YPu₂I₆ in C2/m by r²SCAN+rVV10 => mean Bader charge (Y) 1.80 e, mean Bader charge (Pu) 1.19 e, mean Bader charge (I) -0.70 e